Simulation summary

Fe3CoPtNi (010) in Amm2, #38, 3.7 Å film by EAM (force field) => specific surface energy 2.2 J/m2
ZrTi2 (11-20) in P-6m2, #187, 11.7 Å film by DFT-r2SCAN => calculated band gap Eg 0.0 eV